Computed values

With ωB97M-V//ωB97X-D3(BJ), we obtain for the gas-phase dissociative electron attachment e⁻ + AlMe2(hmds) → AlMe(hmds)⁻ + CH3 (hmds: bis(trimethylsilyl)amido) (remark: not checked against measurements) a thermochemical threshold energy at 0 K of 2.46 eV.